{"formula": "Ti2ZrCo3", "sg": "P4/mmm", "case": "on the lattice of Hf2ZrCo3", "xc": "r2SCAN meta-GGA", "remark": "doubtful", "net spin moment [Bohr magnetons per atom]": 0.47}
{"formula": "Ni2AgS4", "sg": "P2/m", "case": "-1.6% biaxial strain in the (001) plane", "xc": "HSE06 hybrid DFT", "calculated VBM–CBM gap [eV]": 0.00}
{"formula": "InAl3S4", "sg": "P63mc", "case": "+1% biaxial strain in the (0001) plane", "xc": "r²SCAN+D3(BJ)", "volume per atom [Å³ per atom]": 23.0}
{"formula": "tetragonal Co2Ti3Al3", "sg": "P4/mmm", "xc": "GGA-PBEsol", "remark": "without LO-TO splitting", "ω_max(Γ) [cm^-1]": 346}